1. orthorhombic Ca2ZnAl [Cmcm, orthorhombic]: PBEsol electrical resistivity at 300 K 31.5 μΩ-cm
2. orthorhombic CaMg2CdO4 [Cmmm, orthorhombic], -1.5% biaxial strain parallel to (001): r²SCAN lattice parameter a 6.289 Å, b-axis length 8.939 Å, c 3.254 Å, mass per unit volume 4.813 g/cm³, mean nearest-neighbour (NN) spacing 2.233 Å, shortest Mg nearest-neighbour distance 2.235 Å
3. monoclinic W2Ru2CN [Pm, monoclinic]: PET-OMat-S (machine-learned potential) frequency of the lowest Γ-point optical mode (negative values denote imaginary frequencies) 118.4 cm⁻¹
4. hexagonal Ru5Pt [P-62m, hexagonal]: BEEF-vdW atomic volume 14.2 Å3/atom
5. monoclinic Cd3InGa2Sb3S3 [Cm, monoclinic]: MACE-MPA-0 (machine-learned potential) G_VRH 18.03 GPa, E_Hill 47.73 GPa, maximum phonon frequency at Γ (simulation cell) 259.0 cm⁻¹, mixing enthalpy with respect to R3m CdGaSbS and R3m CdInSbS -0.632 meV atom⁻¹, ν (Hill average) 0.323, polycrystalline longitudinal sound velocity 3.714 km s⁻¹
6. Cs3TlF4 [R3m], +2% biaxial strain in the (0001) plane: TM total energy per atom referenced to zero strain 1.381 meV atom⁻¹, direction-averaged in-plane stress σ_ip (positive for tension) 0.574 GPa
7. tetragonal YCo2Sn [I4/mmm, tetragonal], at the lattice parameters of YRh2Sn: HSE06 (remark: without LO-TO splitting) highest Γ-point phonon frequency 223 cm⁻¹
8. tetragonal MnCo4 [I4/m, tetragonal]: MEAM (force field) G_VRH 73.86 GPa, E_Hill 196.1 GPa, second-order elastic constant C11 274.1 GPa, second-order elastic constant C12 141.6 GPa, second-order elastic constant C13 151.7 GPa, second-order elastic constant C33 263.5 GPa
9. ScAuGaAl4 [P4/mmm]: revTPSS mean density of states in a window of roughly ±0.2 eV centred on E_F 0.387 states/eV per atom
10. orthorhombic GaAl2Bi3 [Pmn2_1, orthorhombic]: r²SCAN formation energy from the elements -0.01 eV per atom
11. rhombohedral RbK2Cu3P2 [R-3m, rhombohedral]: PBEsol second-order elastic constant C33 55.14 GPa, second-order elastic constant C44 19.12 GPa, maximum phonon frequency at Γ (simulation cell) 372.8 cm⁻¹, ν (Hill average) 0.281, polycrystalline longitudinal sound velocity 3.650 km s⁻¹, polycrystalline shear wave velocity 2.013 km s⁻¹
12. rhombohedral Sr2Au3Ge [R-3m, rhombohedral], +1.5% biaxial strain parallel to (0001): HSE06 mean density of states in a window of roughly ±0.2 eV centred on E_F 0.403 states/eV per atom, direction-averaged in-plane stress σ_ip (positive for tension) 1.380 GPa